{"formula": "SSe3Sn5Te", "sg": "R3m", "case": "+0.75% axial strain in the [0001] direction", "xc": "DFT-PBEsol", "energy relative to the unstrained cell [meV/atom]": 0.200, "uniaxial stress, positive in tension [GPa]": 0.343}
{"formula": "AgPd3", "sg": "Pm-3m", "case": "-2.25% (001) biaxial strain", "xc": "EAM (force field)", "energy relative to the unstrained cell [meV/atom]": 6.889, "mean in-plane stress, positive in tension [GPa]": -3.432}
{"formula": "AlGaIn2P4", "sg": "Pm", "case": "-2% axial strain in the [010] direction", "xc": "DFT-r2SCAN", "energy relative to the unstrained cell [meV/atom]": 3.296, "uniaxial stress, positive in tension [GPa]": -2.314}
{"formula": "Cd5SSeTe3", "sg": "R3m", "case": "-0.8% axial strain in the [0001] direction", "xc": "PET-OMAD-S (machine-learned potential)", "energy relative to the unstrained cell [meV/atom]": 0.337, "uniaxial stress, positive in tension [GPa]": -0.432}
{"formula": "In4NP3", "sg": "R3m", "case": "+3% (0001) biaxial strain", "xc": "DFT-PBEsol", "energy relative to the unstrained cell [meV/atom]": 16.84, "mean in-plane stress, positive in tension [GPa]": 3.839}
{"formula": "fluorite-type SrCl2", "sg": "Fm-3m", "case": "-2.4% uniaxial strain along [110]", "xc": "PBEsol+D3(BJ)", "energy relative to the unstrained cell [meV/atom]": 1.773, "uniaxial stress, positive in tension [GPa]": -0.826}
{"formula": "Pb5Rh4Sn3", "sg": "P-43m", "case": "+2.4% strain along [110], no Poisson relaxation", "xc": "DFT-r2SCAN", "energy relative to the unstrained cell [meV/atom]": 4.545, "uniaxial stress, positive in tension [GPa]": 2.554}
{"formula": "carbon", "sg": "R-3m", "case": "+2.4% axial strain in the [0001] direction", "xc": "SCAN+rVV10", "energy relative to the unstrained cell [meV/atom]": 0.453, "uniaxial stress, positive in tension [GPa]": 0.870}
{"formula": "theta-alumina", "case": "+0.8% axial strain in the [100] direction", "xc": "DFT-r2SCAN", "energy relative to the unstrained cell [meV/atom]": 0.351, "uniaxial stress, positive in tension [GPa]": 1.733}
{"formula": "Hg2SeTe2Zn", "sg": "Imm2", "case": "-1.2% axial strain in the [100] direction", "xc": "DFT (LDA)", "energy relative to the unstrained cell [meV/atom]": 0.690, "uniaxial stress, positive in tension [GPa]": -0.600}
{"formula": "Cd3Hg2S4Se", "sg": "R3m", "case": "+2% (0001) biaxial strain", "xc": "DFT (LDA)", "energy relative to the unstrained cell [meV/atom]": 5.978, "mean in-plane stress, positive in tension [GPa]": 1.885}
{"formula": "CHf2Sn MAX phase", "case": "shear strain of +4.5% between the [1-100] and [0001] directions", "xc": "PET-OMat-S (machine-learned potential)", "energy relative to the unstrained cell [meV/atom]": 10.49, "shear stress [GPa]": 4.220}
{"formula": "AlB2N3", "sg": "P6_3mc", "case": "-1% (0001) biaxial strain", "xc": "DFT-r2SCAN", "energy relative to the unstrained cell [meV/atom]": 3.649, "mean in-plane stress, positive in tension [GPa]": -7.456}
{"formula": "Al4PAs3", "sg": "Pmm2", "case": "-4.5% uniaxial strain along [001]", "xc": "GFN1-xTB (tight binding)", "energy relative to the unstrained cell [meV/atom]": 6.574, "uniaxial stress, positive in tension [GPa]": -1.989}
{"formula": "δ′-Ti2N", "sg": "I41/amd", "case": "+2% biaxial strain in the (001) plane", "xc": "PET-OMat-S (machine-learned potential)", "energy relative to the unstrained cell [meV/atom]": 13.57, "mean in-plane stress, positive in tension [GPa]": 7.970}
{"formula": "AgCl6Ta", "sg": "R-3", "case": "+0.75% (0001) biaxial strain", "xc": "DFT-r2SCAN", "energy relative to the unstrained cell [meV/atom]": 0.261, "mean in-plane stress, positive in tension [GPa]": 0.210}